Within MACE-MPA-0 (machine-learned potential), CoPd7Si2 [I4/mmm] is found to have a formation energy per atom of -0.4 eV atom⁻¹.
Within LDA, A15 Ti3Ir (remark: doubtful: it includes the strain energy of another functional's geometry) is found to have a formation energy per atom of -0.6 eV atom⁻¹.
Within TM, Hf3TiP4 [P-6m2] (P-6m2 atomic arrangement with 50% mixed pairs) (remark: doubtful: it includes the strain energy of another functional's geometry) is found to have a formation energy per atom of -1.3 eV atom⁻¹.
Y3Rh2CuIn3 [P-62m] was studied in PBEsol, where its formation energy per atom equals -0.7 eV atom⁻¹.